First-principles data

DD-PBE0 on HSE06 geometries gives Al_Sn in tetragonal rutile tin dioxide (charge +1, spin 1, about C1 symmetry, nucleus: Sn with 6 O at 2.06 to 2.08 Å, 4.67 Å from the atom with the most spin) (remark: the isotropic part lacks core polarization) a Fermi contact term of the ¹¹⁹Sn hyperfine interaction of 11.3 MHz and an anisotropic part (A∥ − a)/2 of the ¹¹⁹Sn hyperfine interaction of -0.66 MHz.